Relaxed structures from a DFT study of an adlayer of acac on Pt(111)

They can include metastable forms and reference structures, such as a clean host or a free molecule. Learned potentials proposed many of the starting structures, and made any amorphous part.

A slab (C15H21O6Pt76), relaxed in rev-vdW-DF2 with the first 38 atoms held:
118
Lattice="12.1874 0 0 -6.0937 10.5546 0 0 0 27.5" pbc="T T F"
Pt 0 0 6
Pt 4.811 0.555 6
Pt 9.622 1.111 6
Pt 2.245 1.667 6
Pt 7.056 2.222 6
Pt -0.321 2.777 6
Pt 4.49 3.333 6
Pt 9.301 3.889 6
Pt 1.924 4.444 6
Pt 6.735 5 6
Pt -0.641 5.555 6
Pt 4.169 6.111 6
Pt -3.207 6.666 6
Pt 1.604 7.222 6
Pt 6.414 7.777 6
Pt -0.962 8.333 6
Pt 3.849 8.888 6
Pt -3.528 9.444 6
Pt 1.283 9.999 6
Pt 3.207 0.37 8.283
Pt 8.018 0.926 8.283
Pt 0.641 1.481 8.283
Pt 5.452 2.037 8.283
Pt 10.263 2.592 8.283
Pt 2.886 3.148 8.283
Pt 7.697 3.703 8.283
Pt 0.321 4.259 8.283
Pt 5.132 4.814 8.283
Pt -2.245 5.37 8.283
Pt 2.566 5.925 8.283
Pt 7.377 6.481 8.283
Pt 0 7.036 8.283
Pt 4.811 7.592 8.283
Pt -2.566 8.147 8.283
Pt 2.245 8.703 8.283
Pt -5.132 9.258 8.283
Pt -0.321 9.814 8.283
Pt 4.49 10.369 8.283
Pt 3.842 1.857 10.539
Pt 8.661 2.392 10.539
Pt -1.281 4.049 10.541
Pt 3.551 4.636 10.55
Pt 0.966 5.725 10.496
Pt 5.786 6.299 10.541
Pt -1.612 6.848 10.495
Pt 3.225 7.412 10.541
Pt 0.648 8.518 10.494
Pt -1.94 9.635 10.54
Pt 1.606 0.185 10.594
Pt 6.4 0.748 10.552
Pt 11.222 1.294 10.592
Pt 1.282 2.923 10.577
Pt 8.34 5.158 10.551
Pt -4.197 7.98 10.577
Pt 5.453 9.067 10.593
Pt 2.92 10.194 10.577
Pt 6.099 3.516 10.675
Pt 1.889 4.475 12.781
Pt -0.622 5.574 12.779
Pt -3.158 6.678 12.779
Pt 1.576 7.218 12.782
Pt -0.948 8.301 12.779
Pt 1.276 9.94 12.78
Pt 4.811 0.515 12.857
Pt 7.039 2.169 12.879
Pt -0.268 2.749 12.896
Pt 4.466 3.369 12.88
Pt 9.333 3.904 12.858
Pt 6.78 4.993 12.881
Pt 4.141 6.126 12.859
Pt 3.846 8.94 12.899
Pt -3.57 9.408 12.898
Pt -6.093 10.553 12.874
Pt 9.611 1.148 12.988
Pt 2.292 1.654 12.986
Pt 6.388 7.746 12.982
O 7.572 1.76 14.845
O 3.844 3.113 14.845
O 6.886 5.678 14.839
C 4.374 0.804 14.893
C 3.292 1.883 14.925
C 8.913 1.9 14.927
C 9.303 3.378 14.895
C 4.618 6.363 14.894
C 6.092 6.767 14.923
O -0.495 3.193 15.076
O 3.577 8.522 15.076
O -3.072 9.379 15.071
H 5.302 1.206 15.328
H 8.49 3.98 15.329
H 4.506 5.358 15.328
C -1.566 3.783 15.385
C 3.609 7.3 15.389
C -2.033 10.018 15.391
H 9.179 0.002 15.916
H 1.515 2.605 15.913
H -4.586 7.945 15.915
H 1.706 0.827 15.973
C 9.524 1.038 16.015
H 10.621 1.06 15.977
C 2.238 1.787 16.012
H -2.194 5.731 16.022
H 2.239 5.786 16.038
C 6.532 7.727 16.012
H 5.965 8.667 15.973
H -0.043 9.57 16.041
C -1.5 4.939 16.345
H -0.476 5.327 16.411
C 2.586 6.78 16.361
H 1.741 7.475 16.443
C -1.079 9.395 16.372
H -1.275 8.321 16.473
H 9.191 1.433 16.994
H 2.746 1.877 16.991
H 6.354 7.241 16.991
H -1.829 4.6 17.343
H 3.058 6.656 17.351
H -1.195 9.887 17.354

A slab (C15H21O6Pt76), relaxed in rev-vdW-DF2 with the first 38 atoms held:
118
Lattice="12.1874 0 0 -6.0937 10.5546 0 0 0 27.5" pbc="T T F"
Pt 0 0 6
Pt 4.811 0.555 6
Pt 9.622 1.111 6
Pt 2.245 1.667 6
Pt 7.056 2.222 6
Pt -0.321 2.777 6
Pt 4.49 3.333 6
Pt 9.301 3.889 6
Pt 1.924 4.444 6
Pt 6.735 5 6
Pt -0.641 5.555 6
Pt 4.169 6.111 6
Pt -3.207 6.666 6
Pt 1.604 7.222 6
Pt 6.414 7.777 6
Pt -0.962 8.333 6
Pt 3.849 8.888 6
Pt -3.528 9.444 6
Pt 1.283 9.999 6
Pt 3.207 0.37 8.283
Pt 8.018 0.926 8.283
Pt 0.641 1.481 8.283
Pt 5.452 2.037 8.283
Pt 10.263 2.592 8.283
Pt 2.886 3.148 8.283
Pt 7.697 3.703 8.283
Pt 0.321 4.259 8.283
Pt 5.132 4.814 8.283
Pt -2.245 5.37 8.283
Pt 2.566 5.925 8.283
Pt 7.377 6.481 8.283
Pt 0 7.036 8.283
Pt 4.811 7.592 8.283
Pt -2.566 8.147 8.283
Pt 2.245 8.703 8.283
Pt -5.132 9.258 8.283
Pt -0.321 9.814 8.283
Pt 4.49 10.369 8.283
Pt 1.598 0.181 10.511
Pt 11.208 1.287 10.516
Pt 3.858 1.851 10.542
Pt 1.283 2.969 10.509
Pt 6.099 3.516 10.547
Pt -1.286 4.085 10.548
Pt 0.948 5.739 10.547
Pt 3.22 7.39 10.515
Pt 0.649 8.524 10.522
Pt -1.91 9.643 10.541
Pt 2.891 10.176 10.516
Pt 6.42 0.76 10.587
Pt 8.642 2.421 10.588
Pt 3.55 4.614 10.552
Pt 8.351 5.177 10.608
Pt 5.815 6.279 10.618
Pt -1.612 6.84 10.592
Pt -4.167 7.946 10.56
Pt 5.478 9.031 10.567
Pt -0.007 0.014 12.809
Pt 9.621 1.087 12.82
Pt 2.215 1.656 12.788
Pt -0.29 2.74 12.782
Pt 1.936 4.44 12.811
Pt 4.137 6.133 12.825
Pt 1.632 7.243 12.808
Pt -0.909 8.352 12.81
Pt 3.841 8.899 12.813
Pt -3.53 9.482 12.789
Pt 1.32 10.004 12.839
Pt 4.845 0.525 12.873
Pt 4.442 3.321 12.879
Pt 9.351 3.863 12.881
Pt 6.716 5.013 12.884
Pt -0.584 5.551 12.939
Pt -3.185 6.741 12.878
Pt 7.029 2.252 12.992
Pt 6.392 7.815 13.013
C 4.905 3.066 14.907
C 6.441 3.104 14.925
O 6.878 4.38 14.865
O 4.515 0.692 15.003
O 9.821 3.708 15.023
O -3.403 6.755 15.032
C -0.634 5.348 15.058
C 6.503 7.628 15.094
H -1.392 6.121 15.266
C 4.255 1.851 15.427
C -1.229 4.048 15.448
H 4.519 3.97 15.405
H 5.646 6.984 15.366
H 4.169 8.974 15.355
C 0.704 5.71 15.622
H 0.27 7.843 15.582
O 1.636 4.904 15.695
C 7.742 6.998 15.658
C 6.322 8.997 15.732
H 8.227 2.354 15.874
H 6.831 1.228 15.956
C 7.141 2.28 15.995
H 0.189 2.546 15.956
C 4.905 9.427 16.041
H 4.822 10.52 16.002
O -4.901 9.671 16.081
C 0.84 7.111 16.175
H 1.897 7.4 16.223
H 2.625 2.845 16.369
C -0.591 3.14 16.461
C 3.286 1.984 16.559
H 2.709 1.059 16.685
H -1.35 2.455 16.859
H 6.869 2.695 16.986
C 7.713 6.62 17.11
H 4.675 9.091 17.068
H 7.172 5.66 17.171
H 0.423 7.114 17.199
H -0.096 3.696 17.269
H 3.844 2.21 17.485
H -3.456 6.476 17.49
H 7.177 7.363 17.715

A slab (C15H21O6Pt76), relaxed in rev-vdW-DF2 with the first 38 atoms held:
118
Lattice="12.1874 0 0 -6.0937 10.5546 0 0 0 27.5" pbc="T T F"
Pt 0 0 6
Pt 4.811 0.555 6
Pt 9.622 1.111 6
Pt 2.245 1.667 6
Pt 7.056 2.222 6
Pt -0.321 2.777 6
Pt 4.49 3.333 6
Pt 9.301 3.889 6
Pt 1.924 4.444 6
Pt 6.735 5 6
Pt -0.641 5.555 6
Pt 4.169 6.111 6
Pt -3.207 6.666 6
Pt 1.604 7.222 6
Pt 6.414 7.777 6
Pt -0.962 8.333 6
Pt 3.849 8.888 6
Pt -3.528 9.444 6
Pt 1.283 9.999 6
Pt 3.207 0.37 8.283
Pt 8.018 0.926 8.283
Pt 0.641 1.481 8.283
Pt 5.452 2.037 8.283
Pt 10.263 2.592 8.283
Pt 2.886 3.148 8.283
Pt 7.697 3.703 8.283
Pt 0.321 4.259 8.283
Pt 5.132 4.814 8.283
Pt -2.245 5.37 8.283
Pt 2.566 5.925 8.283
Pt 7.377 6.481 8.283
Pt 0 7.036 8.283
Pt 4.811 7.592 8.283
Pt -2.566 8.147 8.283
Pt 2.245 8.703 8.283
Pt -5.132 9.258 8.283
Pt -0.321 9.814 8.283
Pt 4.49 10.369 8.283
Pt 1.29 2.938 10.537
Pt -1.275 4.074 10.525
Pt 0.973 5.712 10.534
Pt 5.767 6.289 10.549
Pt -1.627 6.853 10.536
Pt 3.203 7.406 10.526
Pt -4.189 7.968 10.537
Pt 0.661 8.534 10.533
Pt -1.923 9.618 10.527
Pt 2.907 10.196 10.538
Pt 1.635 0.174 10.599
Pt 6.451 0.741 10.566
Pt 11.223 1.325 10.601
Pt 3.861 1.842 10.55
Pt 8.663 2.414 10.552
Pt 6.099 3.514 10.59
Pt 3.522 4.593 10.564
Pt 8.321 5.208 10.564
Pt 5.43 9.051 10.602
Pt 4.859 0.513 12.785
Pt 9.318 3.943 12.783
Pt -0.662 5.598 12.798
Pt 4.122 6.088 12.782
Pt 1.581 7.172 12.8
Pt -0.903 8.328 12.797
Pt -6.09 10.55 12.826
Pt 9.625 1.115 12.901
Pt 2.25 1.66 12.901
Pt 7.053 2.191 12.876
Pt -0.366 2.78 12.875
Pt 4.477 3.348 12.873
Pt 1.88 4.412 12.944
Pt 6.768 5.002 12.873
Pt -3.202 6.723 12.95
Pt 6.413 7.772 12.898
Pt 3.867 8.837 12.875
Pt -3.492 9.479 12.872
Pt 1.34 9.964 12.953
O 0.044 3.362 14.843
O -3.209 8.848 14.843
C 9.174 0.724 14.916
C 2.142 2.255 14.913
C 1.373 3.587 14.899
C -3.67 7.58 14.898
C 6.979 7.571 14.911
O 3.183 8.909 14.85
C 2.318 9.942 14.904
O 7.368 2.311 15.025
O 4.421 3.017 15.022
O 6.507 5.214 15.022
H 10.146 0.566 15.409
H 1.515 1.497 15.408
C 8.483 1.905 15.447
C 3.51 2.257 15.444
C 6.303 6.382 15.444
H 6.631 8.492 15.406
H 1.146 5.545 15.767
H -1.858 6.809 15.773
H 0.74 8.761 15.775
C 1.741 4.637 15.934
H 2.807 4.893 15.886
H -3.247 5.689 15.89
C -2.942 6.742 15.937
C 1.225 9.733 15.94
H 0.467 10.525 15.891
H 3.691 0.275 16.185
H 10.104 3.059 16.188
H 4.499 7.212 16.196
C 3.84 1.306 16.556
C 9.138 2.669 16.559
C 5.321 6.569 16.562
H 4.879 1.442 16.88
H 8.498 3.498 16.883
H 1.507 4.242 16.941
H 4.923 5.6 16.888
H -3.172 7.143 16.942
H 1.686 9.732 16.947
H 3.15 1.446 17.403
H 9.366 2.002 17.406
H 5.79 7.098 17.407

A slab (C15H21O6Pt76), relaxed in rev-vdW-DF2 with the first 38 atoms held:
118
Lattice="12.1874 0 0 -6.0937 10.5546 0 0 0 27.5" pbc="T T F"
Pt 0 0 6
Pt 4.811 0.555 6
Pt 9.622 1.111 6
Pt 2.245 1.667 6
Pt 7.056 2.222 6
Pt -0.321 2.777 6
Pt 4.49 3.333 6
Pt 9.301 3.889 6
Pt 1.924 4.444 6
Pt 6.735 5 6
Pt -0.641 5.555 6
Pt 4.169 6.111 6
Pt -3.207 6.666 6
Pt 1.604 7.222 6
Pt 6.414 7.777 6
Pt -0.962 8.333 6
Pt 3.849 8.888 6
Pt -3.528 9.444 6
Pt 1.283 9.999 6
Pt 3.207 0.37 8.283
Pt 8.018 0.926 8.283
Pt 0.641 1.481 8.283
Pt 5.452 2.037 8.283
Pt 10.263 2.592 8.283
Pt 2.886 3.148 8.283
Pt 7.697 3.703 8.283
Pt 0.321 4.259 8.283
Pt 5.132 4.814 8.283
Pt -2.245 5.37 8.283
Pt 2.566 5.925 8.283
Pt 7.377 6.481 8.283
Pt 0 7.036 8.283
Pt 4.811 7.592 8.283
Pt -2.566 8.147 8.283
Pt 2.245 8.703 8.283
Pt -5.132 9.258 8.283
Pt -0.321 9.814 8.283
Pt 4.49 10.369 8.283
Pt 11.236 1.301 10.523
Pt 3.854 1.851 10.543
Pt 0.96 5.724 10.51
Pt 5.772 6.29 10.547
Pt -1.599 6.84 10.512
Pt -4.159 7.975 10.538
Pt 0.65 8.511 10.507
Pt 5.451 9.09 10.525
Pt -1.917 9.633 10.546
Pt 2.882 10.188 10.523
Pt 1.628 0.186 10.586
Pt 6.402 0.755 10.583
Pt 8.644 2.416 10.553
Pt 1.305 2.938 10.551
Pt -1.303 4.056 10.561
Pt 3.544 4.639 10.573
Pt 8.325 5.161 10.582
Pt 3.224 7.397 10.553
Pt 6.081 3.516 10.657
Pt -0.001 0.027 12.846
Pt 9.658 1.091 12.799
Pt -0.287 2.769 12.833
Pt 1.879 4.47 12.798
Pt -0.629 5.557 12.814
Pt -3.171 6.677 12.789
Pt 1.592 7.226 12.808
Pt 6.415 7.829 12.786
Pt -0.933 8.297 12.793
Pt 3.856 8.923 12.834
Pt 1.304 9.955 12.806
Pt 4.822 0.512 12.889
Pt 7.069 2.191 12.906
Pt 4.473 3.366 12.874
Pt 6.749 5.052 12.896
Pt 4.152 6.174 12.932
Pt -3.552 9.44 12.885
Pt 2.278 1.677 12.967
Pt 9.336 3.867 12.955
O 3.854 3.09 14.842
C 4.304 0.766 14.906
C 3.25 1.886 14.912
O 7.507 1.9 15.019
O 6.674 5.59 15.041
C 9.138 3.627 15.065
C 4.375 6.188 15.051
O -3.171 9.351 15.059
H 8.291 4.307 15.237
H 4.158 5.128 15.261
H 5.22 1.149 15.383
C 8.676 2.254 15.373
C 5.797 6.443 15.375
H -2.443 6.217 15.51
C -2.183 10.018 15.461
H 1.792 5.562 15.621
C 3.327 7.096 15.621
O 3.426 8.326 15.629
C -1.797 4.153 15.696
H 1.449 2.662 15.826
O -0.769 3.492 15.834
H 1.608 0.887 15.933
H 10.501 1.306 15.985
C 2.158 1.837 15.965
H 5.756 8.513 15.953
H 9.009 0.31 16.209
C -1.892 5.572 16.215
C 2.135 6.405 16.242
H 7.325 7.665 16.24
C 9.439 1.317 16.261
C 6.233 7.574 16.261
H -0.314 9.403 16.268
H -0.888 5.975 16.396
H 1.32 7.124 16.393
C -1.366 9.472 16.595
H -1.73 8.485 16.902
H 2.631 1.944 16.96
H -2.458 5.559 17.164
H 2.437 5.985 17.218
H 9.388 1.693 17.299
H 5.894 7.368 17.293
H -1.388 10.171 17.448

A slab (C20H28O8Pt76), relaxed in rev-vdW-DF2 with the first 38 atoms held:
132
Lattice="12.1874 0 0 -6.0937 10.5546 0 0 0 27.5" pbc="T T F"
Pt 0 0 6
Pt 4.811 0.555 6
Pt 9.622 1.111 6
Pt 2.245 1.667 6
Pt 7.056 2.222 6
Pt -0.321 2.777 6
Pt 4.49 3.333 6
Pt 9.301 3.889 6
Pt 1.924 4.444 6
Pt 6.735 5 6
Pt -0.641 5.555 6
Pt 4.169 6.111 6
Pt -3.207 6.666 6
Pt 1.604 7.222 6
Pt 6.414 7.777 6
Pt -0.962 8.333 6
Pt 3.849 8.888 6
Pt -3.528 9.444 6
Pt 1.283 9.999 6
Pt 3.207 0.37 8.283
Pt 8.018 0.926 8.283
Pt 0.641 1.481 8.283
Pt 5.452 2.037 8.283
Pt 10.263 2.592 8.283
Pt 2.886 3.148 8.283
Pt 7.697 3.703 8.283
Pt 0.321 4.259 8.283
Pt 5.132 4.814 8.283
Pt -2.245 5.37 8.283
Pt 2.566 5.925 8.283
Pt 7.377 6.481 8.283
Pt 0 7.036 8.283
Pt 4.811 7.592 8.283
Pt -2.566 8.147 8.283
Pt 2.245 8.703 8.283
Pt -5.132 9.258 8.283
Pt -0.321 9.814 8.283
Pt 4.49 10.369 8.283
Pt 11.234 1.293 10.514
Pt 3.857 1.846 10.536
Pt 1.283 2.977 10.535
Pt 6.105 3.526 10.543
Pt -1.316 4.063 10.548
Pt 8.337 5.185 10.539
Pt 0.981 5.724 10.547
Pt -1.601 6.845 10.52
Pt 0.651 8.521 10.498
Pt 1.617 0.149 10.557
Pt 6.413 0.758 10.572
Pt 8.653 2.413 10.575
Pt 3.518 4.664 10.579
Pt 5.784 6.277 10.578
Pt 3.238 7.423 10.562
Pt -4.131 7.957 10.594
Pt 5.448 9.066 10.555
Pt -1.927 9.64 10.556
Pt 2.913 10.172 10.564
Pt 0.002 0.039 12.815
Pt 9.656 1.135 12.82
Pt 2.228 1.685 12.777
Pt -0.34 2.777 12.817
Pt 4.479 3.337 12.765
Pt -0.628 5.56 12.775
Pt -3.181 6.715 12.85
Pt 1.601 7.25 12.786
Pt 6.438 7.828 12.801
Pt -0.911 8.34 12.772
Pt 1.311 9.987 12.797
Pt 4.798 0.567 12.875
Pt 7.107 2.203 12.871
Pt 1.895 4.452 12.936
Pt 6.732 5.002 12.886
Pt 4.178 6.144 12.889
Pt 9.308 3.939 12.974
Pt 3.863 8.908 13.001
Pt -3.519 9.479 13.005
O -2.935 6.101 14.824
C 7.267 4.788 14.904
C 8.81 4.833 14.912
O 4.793 0.313 15.035
O 6.861 2.415 14.994
O 2.106 4.112 14.979
O 4.216 6.302 15.044
H -0.098 5.617 15.108
C 3.957 8.728 15.078
C -3.206 9.337 15.072
H -3.213 8.265 15.325
H 4.933 9.192 15.335
H 9.927 0.886 15.402
H 2.25 1.454 15.361
H 6.896 5.694 15.409
H 1.218 6.779 15.377
C 6.654 3.569 15.455
C -1.937 9.942 15.582
C 4.055 7.365 15.678
C 2.843 9.543 15.718
H -1.572 4.059 15.821
C 0.699 5.91 15.825
C -4.43 9.937 15.759
O 1.735 9.065 15.932
H 9.185 3.015 16.045
C 9.532 4.052 15.996
C 1.634 4.766 16.009
C 1.639 0.858 16.059
H 0.608 1.235 16.058
O 6.857 9.194 16.143
C 9.295 0.383 16.156
H 8.382 0.959 16.342
H 4.832 4.2 16.313
C 5.751 3.68 16.641
H -0.921 8.442 16.66
H 0.266 6.229 16.781
C -1.414 9.406 16.878
H 5.487 2.684 17.017
H 9.338 4.545 16.968
H 9.89 0.31 17.085
H 2.047 0.996 17.078
C 4.022 7.28 17.173
H 2.645 3.401 17.265
C 2.034 4.306 17.261
H -0.656 10.074 17.304
H 6.206 4.295 17.433
H 4.455 6.333 17.515
H 2.97 7.315 17.509
H 4.555 8.133 17.616
H -2.227 9.2 17.59
C 1.754 4.919 18.535
O 1.218 6.029 18.709
H 2.7 3.192 19.53
C 2.194 4.137 19.769
H 1.308 3.923 20.384
H 2.86 4.767 20.376

A slab (C20H28O8Pt76), relaxed in rev-vdW-DF2 with the first 38 atoms held:
132
Lattice="12.1874 0 0 -6.0937 10.5546 0 0 0 27.5" pbc="T T F"
Pt 0 0 6
Pt 4.811 0.555 6
Pt 9.622 1.111 6
Pt 2.245 1.667 6
Pt 7.056 2.222 6
Pt -0.321 2.777 6
Pt 4.49 3.333 6
Pt 9.301 3.889 6
Pt 1.924 4.444 6
Pt 6.735 5 6
Pt -0.641 5.555 6
Pt 4.169 6.111 6
Pt -3.207 6.666 6
Pt 1.604 7.222 6
Pt 6.414 7.777 6
Pt -0.962 8.333 6
Pt 3.849 8.888 6
Pt -3.528 9.444 6
Pt 1.283 9.999 6
Pt 3.207 0.37 8.283
Pt 8.018 0.926 8.283
Pt 0.641 1.481 8.283
Pt 5.452 2.037 8.283
Pt 10.263 2.592 8.283
Pt 2.886 3.148 8.283
Pt 7.697 3.703 8.283
Pt 0.321 4.259 8.283
Pt 5.132 4.814 8.283
Pt -2.245 5.37 8.283
Pt 2.566 5.925 8.283
Pt 7.377 6.481 8.283
Pt 0 7.036 8.283
Pt 4.811 7.592 8.283
Pt -2.566 8.147 8.283
Pt 2.245 8.703 8.283
Pt -5.132 9.258 8.283
Pt -0.321 9.814 8.283
Pt 4.49 10.369 8.283
Pt 6.425 0.744 10.498
Pt -1.274 4.071 10.514
Pt 3.536 4.624 10.536
Pt 0.963 5.754 10.535
Pt 5.785 6.303 10.543
Pt -1.636 6.84 10.548
Pt -4.171 7.962 10.539
Pt 0.661 8.502 10.547
Pt -1.921 9.623 10.52
Pt 1.642 0.18 10.594
Pt 11.221 1.289 10.555
Pt 3.846 1.863 10.556
Pt 8.686 2.394 10.564
Pt 1.296 2.926 10.557
Pt 6.093 3.536 10.572
Pt 8.333 5.191 10.576
Pt 3.197 7.442 10.579
Pt 5.464 9.054 10.578
Pt 2.917 10.201 10.563
Pt 0.024 0.051 12.801
Pt 4.863 0.562 12.772
Pt 7.084 2.21 12.797
Pt -0.318 2.816 12.815
Pt 9.336 3.912 12.821
Pt 1.908 4.462 12.777
Pt -0.66 5.554 12.817
Pt 4.159 6.114 12.764
Pt -0.948 8.337 12.775
Pt -3.501 9.492 12.849
Pt 1.281 10.027 12.786
Pt 4.478 3.344 12.875
Pt 6.787 4.98 12.872
Pt 1.575 7.229 12.935
Pt 6.412 7.779 12.886
Pt 3.858 8.921 12.889
Pt 9.637 1.13 13.002
Pt 2.254 1.701 13.005
Pt -3.2 6.716 12.974
O -3.254 8.878 14.824
C -3.697 7.611 14.912
C 6.947 7.566 14.903
O 4.473 3.09 15.035
O 6.54 5.193 14.995
O 1.786 6.889 14.979
O 3.896 9.078 15.044
C 9.732 0.949 15.079
C 2.57 1.558 15.071
H -0.419 8.394 15.111
H 2.562 0.486 15.324
H 10.708 1.412 15.335
H 9.609 3.662 15.4
H 1.93 4.23 15.361
H 6.576 8.472 15.408
H 0.9 9.554 15.37
C 6.336 6.347 15.457
C 3.838 2.163 15.581
C 8.619 1.766 15.719
C 3.735 10.14 15.679
C 1.345 2.158 15.759
H -1.892 6.835 15.821
C 0.381 8.688 15.824
O 7.511 1.288 15.936
H -3.323 5.793 16.046
C -2.976 6.829 15.996
C 1.314 7.543 16.009
O 0.445 1.415 16.143
C 1.321 3.634 16.059
H 0.29 4.011 16.061
C 8.978 3.16 16.156
H 8.065 3.737 16.341
H 4.517 6.979 16.321
C 5.437 6.459 16.647
H 4.858 0.663 16.656
H -0.048 9.011 16.781
C 4.363 1.626 16.876
H 5.175 5.463 17.025
H -3.169 7.323 16.967
H 9.574 3.088 17.084
H 1.731 3.772 17.078
C 3.7 10.054 17.173
H 5.119 2.295 17.303
H 2.322 6.176 17.265
C 1.712 7.082 17.261
H 5.895 7.075 17.436
H 4.132 9.106 17.515
H 2.647 10.09 17.508
H 10.326 0.352 17.618
H 3.551 1.417 17.587
C 1.434 7.694 18.535
O 0.892 8.802 18.711
H 2.195 5.889 19.545
C 1.906 6.925 19.765
H 2.771 7.449 20.201
H 1.11 6.936 20.52

A slab (C20H28O8Pt76), relaxed in rev-vdW-DF2 with the first 38 atoms held:
132
Lattice="12.1874 0 0 -6.0937 10.5546 0 0 0 27.5" pbc="T T F"
Pt 0 0 6
Pt 4.811 0.555 6
Pt 9.622 1.111 6
Pt 2.245 1.667 6
Pt 7.056 2.222 6
Pt -0.321 2.777 6
Pt 4.49 3.333 6
Pt 9.301 3.889 6
Pt 1.924 4.444 6
Pt 6.735 5 6
Pt -0.641 5.555 6
Pt 4.169 6.111 6
Pt -3.207 6.666 6
Pt 1.604 7.222 6
Pt 6.414 7.777 6
Pt -0.962 8.333 6
Pt 3.849 8.888 6
Pt -3.528 9.444 6
Pt 1.283 9.999 6
Pt 3.207 0.37 8.283
Pt 8.018 0.926 8.283
Pt 0.641 1.481 8.283
Pt 5.452 2.037 8.283
Pt 10.263 2.592 8.283
Pt 2.886 3.148 8.283
Pt 7.697 3.703 8.283
Pt 0.321 4.259 8.283
Pt 5.132 4.814 8.283
Pt -2.245 5.37 8.283
Pt 2.566 5.925 8.283
Pt 7.377 6.481 8.283
Pt 0 7.036 8.283
Pt 4.811 7.592 8.283
Pt -2.566 8.147 8.283
Pt 2.245 8.703 8.283
Pt -5.132 9.258 8.283
Pt -0.321 9.814 8.283
Pt 4.49 10.369 8.283
Pt 6.422 0.744 10.498
Pt 3.846 1.866 10.539
Pt 1.281 2.944 10.535
Pt -1.27 4.066 10.54
Pt 3.538 4.628 10.527
Pt 0.954 5.769 10.54
Pt 5.779 6.302 10.542
Pt -1.646 6.843 10.548
Pt -4.179 7.96 10.541
Pt 0.653 8.505 10.548
Pt -1.929 9.623 10.524
Pt 1.635 0.177 10.582
Pt 11.219 1.301 10.567
Pt 8.681 2.397 10.569
Pt 6.095 3.536 10.566
Pt 8.332 5.193 10.576
Pt 3.189 7.443 10.582
Pt 5.455 9.05 10.568
Pt 2.914 10.204 10.563
Pt 0.008 0.025 12.785
Pt 4.849 0.566 12.77
Pt 7.064 2.216 12.801
Pt 9.312 3.923 12.823
Pt 1.908 4.483 12.759
Pt -0.673 5.576 12.821
Pt 4.146 6.119 12.77
Pt -0.959 8.342 12.781
Pt 1.265 10.029 12.789
Pt 2.245 1.697 12.896
Pt -0.327 2.814 12.861
Pt 4.469 3.357 12.871
Pt 6.768 4.981 12.87
Pt 6.393 7.772 12.885
Pt 3.841 8.921 12.891
Pt -3.51 9.486 12.857
Pt 9.609 1.124 12.996
Pt -3.216 6.726 12.988
Pt 1.565 7.236 12.959
O -3.318 8.899 14.844
C -3.736 7.618 14.92
C 6.909 7.552 14.906
C 2.256 1.853 14.993
O 6.506 5.177 14.995
O 1.797 6.961 15.027
C 9.731 0.963 15.074
O 0.1 2.897 15.13
O 4.412 2.929 15.076
H -0.455 8.368 15.083
O 3.897 9.092 15.062
H 1.83 0.881 15.303
H 10.699 1.451 15.303
C 1.314 2.924 15.447
H 9.599 3.672 15.393
H 6.524 8.451 15.412
H 0.787 9.61 15.374
C 3.666 2 15.467
C 6.303 6.33 15.458
C 8.611 1.767 15.717
C 3.744 10.158 15.686
H 2.384 4.722 15.814
H -1.927 6.862 15.838
C 0.305 8.715 15.815
O 7.526 1.256 15.968
C -3.011 6.844 16.007
C 1.306 7.637 16.034
H 4.001 0.005 16.105
C 8.93 3.18 16.12
H -3.346 5.803 16.053
H 7.998 3.743 16.243
H 4.503 6.99 16.34
C 1.777 3.996 16.383
C 4.173 1.029 16.483
H 5.237 1.191 16.688
C 5.409 6.439 16.652
H 0.913 4.53 16.794
H -0.163 9.024 16.756
H 5.128 5.442 17.013
H -3.215 7.333 16.979
H 9.47 3.145 17.084
H 2.409 3.592 17.19
C 3.721 10.092 17.184
C 1.749 7.277 17.306
H 3.58 1.113 17.411
H 2.431 6.428 17.36
H 5.886 7.026 17.453
H 4.167 9.157 17.54
H 2.668 10.122 17.52
H 10.325 0.408 17.622
C 1.428 7.925 18.552
O 0.805 8.995 18.684
H 2.324 6.227 19.639
C 1.97 7.252 19.81
H 2.806 7.854 20.203
H 1.187 7.251 20.579
